Computed values

When LuSI (hexagonal) is measured, the density is 5.7 g/cm³ (X-ray density). r2SCANh predicts that LuSI (Pmmn) has a calculated smallest direct band-gap energy Eg,dir of 3.63 eV, a density of 5.41 g cm⁻³ and an E_hull (compound itself excluded from the hull) of -26 meV/atom. hybrid DFT (HSE06) predicts that Cr2I3Cl3 (P1) has a calculated smallest direct band-gap energy Eg,dir of 2.27 eV.